Simulation summary

compound & space group & case & functional & theoretical band-gap energy [eV] \\
\hline
Fe2Pt3Ni & P2/m & +4.5% shear strain between [001] and [010] & DFT (PBE) & 0.00 \\